monoclinic RuCr2Sb6 (space group P21/c) by r2SCAN+rVV10 → heat of formation -0.14 eV atom⁻¹